DFT results

amorphous SiO2 with 4.1 OH per nm², reaction Mo(CO)6 → Mo(CO)5* + CO at a full inhibitor layer of trimethoxy(phenyl)silane (bound by SiPh(OMe)3 + H* → SiC8H11O2* + CH4O; 2.1 per nm²), 1.45 nm² cell, gas at 10 Pa by transition-state theory on rev-vdW-DF2//r2SCAN+rVV10 (remark: not checked against measurements; from a constrained structure, not a true saddle; one patch of a glass that a learned potential made; the slab has a lower form; with estimated vibrations) => common logarithm of the forward reaction rate coefficient (per second, from the adsorbed state) at 250 °C -7.8